First-principles data

Task: estimate the HSE06 hybrid DFT result for Si39C41 (space group No. 8).
Answer: density ρ 3.24 g/cc

Q: What does BEEF-vdW give for Zn2PtO4 (space group No. 8)?
A: The density ρ is 7.85 g/cc and the formation energy ΔEcp relative to the most competing phases is 11 meV per atom.

Q: What does r2SCAN meta-GGA give for In2Zr9N9 (space group No. 139)?
A: The density ρ is 7.09 g/cc, the formation energy ΔEcp relative to the most competing phases is 81 meV per atom, the E_coh is 6.62 eV/atom and the DOS at EF is 0.33 per eV per atom.

Q: What does r²SCAN+U give for Ga3V5O12 (space group I212121)?
A: The density ρ is 5.07 g/cc and the formation energy ΔEcp relative to the most competing phases is 14 meV per atom.

Task: estimate the DFT-LDA result for TaW2Co2NiB3 (space group No. 14).
Answer: density ρ 13.95 g/cc, formation energy ΔEcp relative to the most competing phases -1 meV per atom and DOS at EF 0.24 per eV per atom

Task: estimate the r2SCAN meta-GGA result for CuTaS3 (space group No. 62).
Answer: density ρ 5.68 g/cc, formation energy ΔEcp relative to the most competing phases -42 meV per atom and E_coh 5.06 eV/atom

Q: What does r²SCAN+U+rVV10 give for Mn3O2(TeO3)2 (space group No. 15)?
A: The density ρ is 5.16 g/cc and the formation energy ΔEcp relative to the most competing phases is 44 meV per atom.

Task: estimate the r²SCAN+U result for Hg2Ti3Ta2O13 (space group No. 15).
Answer: density ρ 7.40 g/cc and formation energy ΔEcp relative to the most competing phases 48 meV per atom

Q: What does r2SCAN meta-GGA give for Ru2GaAlSi (space group No. 107)?
A: The density ρ is 8.19 g/cc, the formation energy ΔEcp relative to the most competing phases is 38 meV per atom, the E_coh is 5.36 eV/atom and the DOS at EF is 0.06 per eV per atom.

Task: estimate the r2SCAN meta-GGA result for MnPt2Cu (space group P4/mmm).
Answer: density ρ 14.98 g/cc, formation energy ΔEcp relative to the most competing phases -10 meV per atom, E_coh 5.11 eV/atom and DOS at EF 0.36 per eV per atom

Q: What does r2SCAN meta-GGA give for Cs2Ca2HfTa2O10 (space group P21/c)?
A: The density ρ is 6.81 g/cc, the formation energy ΔEcp relative to the most competing phases is 11 meV per atom and the E_coh is 6.45 eV/atom.

Q: What does r²SCAN+U give for Mg24CrV5O30 (space group No. 12)?
A: The density ρ is 3.99 g/cc and the formation energy ΔEcp relative to the most competing phases is 31 meV per atom.

Q: What does r²SCAN+U give for MgNiSiO4 (space group No. 74)?
A: The density ρ is 4.35 g/cc and the formation energy ΔEcp relative to the most competing phases is 27 meV per atom.

Task: estimate the r2SCAN meta-GGA result for BaPdSe (space group Cmcm).
Answer: density ρ 6.41 g/cc, formation energy ΔEcp relative to the most competing phases 213 meV per atom and E_coh 4.27 eV/atom

Task: estimate the r2SCAN meta-GGA result for Ti2Ta5W2Hg2B16 (space group No. 166).
Answer: density ρ 11.85 g/cc, formation energy ΔEcp relative to the most competing phases 96 meV per atom, E_coh 6.74 eV/atom and DOS at EF 0.26 per eV per atom

Task: estimate the r²SCAN+rVV10 result for Li3V4O12 (space group P-1).
Answer: density ρ 3.69 g/cc, formation energy ΔEcp relative to the most competing phases 76 meV per atom and E_coh 5.51 eV/atom

Q: What does PBE0 give for Sr23BeZr4O32 (space group No. 8)?
A: The density ρ is 4.65 g/cc and the formation energy ΔEcp relative to the most competing phases is 39 meV per atom.

Q: What does HSEsol give for Cd7Zn24AlPTe31 (space group No. 160)?
A: The density ρ is 5.72 g/cc and the formation energy ΔEcp relative to the most competing phases is 19 meV per atom.

Task: estimate the r²SCAN+rVV10 result for Na2SbOF5 (space group No. 31).
Answer: density ρ 3.71 g/cc, formation energy ΔEcp relative to the most competing phases 58 meV per atom and E_coh 3.97 eV/atom

Task: estimate the revTPSS result for γ-brass Ir2Zn11.
Answer: density ρ 10.23 g/cc and DOS at EF 0.32 per eV per atom

Task: estimate the r²SCAN+rVV10 result for TlInTeO6 (space group P42nm).
Answer: density ρ 7.85 g/cc, formation energy ΔEcp relative to the most competing phases 45 meV per atom and E_coh 4.03 eV/atom

Task: estimate the r2SCAN meta-GGA result for CoRhGa2 (space group No. 225).
Answer: density ρ 9.77 g/cc, formation energy ΔEcp relative to the most competing phases 12 meV per atom, E_coh 4.41 eV/atom and DOS at EF 0.25 per eV per atom

Task: estimate the r2SCAN meta-GGA result for C49 hafnium disilicide.
Answer: density ρ 8.02 g/cc, formation energy ΔEcp relative to the most competing phases 10 meV per atom, E_coh 5.79 eV/atom and DOS at EF 0.21 per eV per atom
When it is measured, the density is 8030 kg/m³ (C49).

Task: estimate the r2SCAN meta-GGA result for BaPdGe3 (space group No. 107).
Answer: density ρ 7.03 g/cc, formation energy ΔEcp relative to the most competing phases -37 meV per atom, E_coh 4.14 eV/atom and DOS at EF 0.35 per eV per atom